First-principles data

A C atom (bonded to 3 H and C) of intact adsorbed EtI on Ru(0001), with a quarter layer of O in hcp hollows (2×2) (coverage 0.99 per nm²) was studied in r2SCAN ΔSCF on r2SCAN+rVV10 geometries (remark: its lab check passed, but had no case like this), where its core-level C 1s binding energy (from the Fermi level, calibrated to one measured line) equals 284.80 eV. Within rev-vdW-DF2, CH3CHCHN(CH3)CH3 adsorbed on the Al-terminated θ-CuAl2(001) surface is found to have a zero-point energy change on adsorption of 0.03 eV, a net Bader charge on the adsorbate of -1.52 e, a work function change on adsorption (one adsorbate per 1.46 nm²) of -0.54 eV and a highest harmonic wavenumber of the adsorbate of 3037 cm-1. an intermediate of the gas-phase silylation Ir(CH2CHCHCH2)Cp + SiH4 → Ir(CH2CHCHCH2)(SiH3) + CpH (S = 0, its only reacting bonds being the original Ir–C and the newly formed Ir–Si) was studied in ωB97X-D3(BJ), where its Ir-C distance (bond that the reaction breaks) equals 2.18 Å, its Ir-C Mayer bond order (bond that the reaction breaks) equals 1.90, its H-Si distance (bond that the reaction breaks) equals 2.34 Å, its H-Si Mayer bond order (bond that the reaction breaks) equals 0.15, its Ir-Si distance (bond that the reaction forms) equals 2.33 Å and its Ir-Si Mayer bond order (bond that the reaction forms) equals 0.92. Within r2SCAN+rVV10, an antipolar Pbca ZrO2 (010) slab in vacuum (6 cation layers) (orientation given for a 10.1 × 5.3 × 5.1 Å bulk cell, each surface carrying 2 adsorbed H2O per 51 Å²) (remark: not checked against measurements) is found to have an effective coordination number in cation layer 1 (counted from the surface, mean of both faces) of 6.2, an effective coordination number in cation layer 2 (counted from the surface, mean of both faces) of 6.8 and an effective coordination number in cation layer 3 (counted from the surface, mean of both faces) of 6.8. Within optB88-vdW//rev-vdW-DF2, the reaction Ru(Cp)* → Ru(cyclo[CCHCHCHCH])* + H* on Ru/Si-terminated CsCl-type RuSi(110) (remark: this method puts whole depositions too far uphill) is found to have a reaction energy (each species adsorbed separately) of 0.79 eV. Within CCSD(T)//ωB97X-D3(BJ), neutral loss of NH2 on electron ionization of gaseous SeH(NH2) (products: SeH⁺ + NH2 + 2 e⁻) (remark: not checked against measurements) is found to have a thermochemical threshold energy at 0 K of 12.07 eV. The reaction Si-O + H2O → Si-OH + H-O of one molecule with one Si-O bond in porous OSG (SiCOH) with CH3/Si = 2/3 (Si27C18O45H54 cell) (lowest identified by screening such bonds) was studied in rev-vdW-DF2 on r2SCAN+rVV10 geometries (remark: the same calculation in r2SCAN+rVV10 missed its lab check on reaction energies; the glass is a bond-switching model), where its reaction energy (from the free gas and the empty glass, negative if favourable) equals -0.37 eV. Within RPBE + transition-state theory with r2SCAN vibrations, ruthenium silicide (Ru2Si) (Pnma, #62) (off-stoichiometric, +0.2 at.% Si) (remark: the same calculation in r2SCAN missed its lab check on diffusion in compounds; a lower path may exist) is found to have a Arrhenius activation energy at 300 °C of the net-transport (not tracer) diffusivity of whole formula units (along a) of 2.71 eV, a log10 of the net-transport (not tracer) diffusivity of whole formula units in cm²/s at 100 °C (along a) of -39.0, a log10 of the net-transport (not tracer) diffusivity of whole formula units in cm²/s at 300 °C (along a) of -26.2 and a log10 of the net-transport (not tracer) diffusivity of whole formula units in cm²/s at 400 °C (along a) of -22.7. tetragonal (P42/nmc) ZrO2 with Ga on 12.5% of the cation sites and compensating vacancies on 3.12% of the O sites (stress-free, one quasi-random Zr28Ga4O62 cell) was studied in HSE06 on r2SCAN+rVV10 geometries (remark: not checked against measurements; the tetragonal cell is distorted, and is tetragonal only on average), where its theoretical band gap (counting any defect levels) equals 5.35 eV. the oxygen vacancy after N addition in the near-interface region of Al2O3 (amorphous) on In2O3(001) (bixbyite) (in bixbyite In2O3, 2.4 Å from interface 1) was studied in r2SCAN (remark: one site in one model; the same calculation in HSE06 missed its lab check), where its transition level above valence band of bixbyite In2O3 (+3/0) equals 0.73 eV and its transition level above valence band of bixbyite In2O3 (0/-1) equals 1.16 eV. a 4-atom Co cluster on bare NiAl(110) (lowest form found, unreacted with the surface) was studied in RPBE (remark: the same calculation in r2SCAN+rVV10 missed its lab check), where its binding energy per atom against isolated adatoms (positive if bound) equals 0.37 eV, its energy to detach one atom as an isolated adatom equals 0.79 eV, its energy per atom relative to the bulk metal equals 1.03 eV, its binding energy per atom against free atoms (positive if bound) equals 3.32 eV and its energy to split into adsorbed clusters of 2 and 2 atoms equals 1.21 eV. Within r2SCAN+rVV10, Gd-doped polar orthorhombic ZrO2 (Pca2₁) with Gd on 6.25% of cation sites and charge-compensating vacancies on 1.56% of O sites (film orientation (001), biaxial strain -3%, alloy model: one Zr30Gd2O63 SQS, domain state: single, tensor axes: 1 = long axis, 3 = P direction from the fluorite reference) (remark: not checked against measurements; functionals disagree widely) is found to have a piezoelectric constant e33 of 0.27 C/m².